First-principles data

crystal & symmetry & case & functional & remark & result \\
\hline
F-atom loss on electron ionization of gaseous CH$_2$FCHF (products: C$_2$H$_3$F⁺ + F + 2 e⁻) & - & parent molecule: 1,2-difluoroethyl radical & CCSD(T)//ωB97X-D3(BJ) & not checked against measurements & 0 K thermochemical limit for the reaction 12.18 eV \\
α-Al2O3 & R-3c & interstitial Ni, charge 0 & r2SCAN & - & Bader charge of one O atom 3.9 Å from the defect center -1.68 e; Bader charge of one O atom 4.0 Å from the defect center -1.68 e; Bader charge of one Al atom 4.8 Å from the defect center 2.52 e \\